Ruddlesden-Popper form of Sr₄Zr₃O₁₀, film with +2% biaxial strain in the (001) plane, P21/c symmetry, ideal Ruddlesden-Popper frame with a ≤ b, single-domain state at constant strain and 0 K by LDA (remark: not checked against measurements; the Ruddlesden-Popper cell can't hold tilts that may lower it) → smallest principal value of the zero-frequency dielectric tensor 19.1, intermediate principal component of the diagonalized static dielectric tensor 32.8, largest principal static dielectric constant 46.9